Formula, Symmetry, System, Method, Result
Nb2V3Rh, P63/mmc, "Mo substituting for V, 5.56% Mo", r²SCAN, lattice constant a 5.015 Å; lattice constant c 8.374 Å; mean distance from the doped site to its 6 nearest neighbours 2.557 Å; change in volume per atom 0.536 %
AuCu₂Zn, Pmm2, -, r²SCAN, lattice constant a 2.784 Å; lattice constant b 3.473 Å; lattice constant c 5.604 Å; density 11.93 g/cm³; mean distance to the nearest neighbour 2.568 Å; shortest distance between two atoms 2.517 Å